Formula & Symmetry & Case & Method & Result \\
\hline
BaSnF6 & Fm-3m & +0.8% biaxial strain in the (111) plane & r²SCAN & effective mass of electrons 0.74 m0 \\
Cd$_{5}$HgS$_{5}$Te & P3m1 & - & MS0 & theoretical energy band gap 0.00 eV \\
Sr$_{2}$Cu$_{2}$Cr$_{2}$TeS$_{5}$ & Pm & - & PET-OMat-S (machine-learned potential) & incompressibility 56 GPa \\
okayamalite (Ca$_{2}$B$_{2}$SiO$_{7}$) & - & -1% uniaxial strain along [100] & GW (G₀W₀@PBEsol) & theoretical energy band gap 8.33 eV \\